First-principles data

We ran r2SCAN+rVV10 on ordered Al0.5In0.5 (P4/mmm) and found that its computed bandgap energy is 0.0 eV.